gaseous RhCl(CO)3, name: tricarbonylchlororhodium | ωB97X-D3(BJ) | largest C-Rh-Cl angle 180 degrees
gaseous RhCl(CO)3⁻, doublet, anion of: tricarbonylchlororhodium | ωB97X-D3(BJ) | largest C-Rh-Cl angle 151 degrees